DFT results

BaAg₂Ga [R-3m, No. 166] (+1% biaxial strain in the (0001) plane) was studied in PBEsol, where its strain normal to the (0001) plane equals -0.690 %.

In₂Ga₂SeTe₃ [Fmm2, No. 42] (-2.25% biaxial strain in the (001) plane) was studied in PBE, where its volume equals 29.7 Å³ per atom.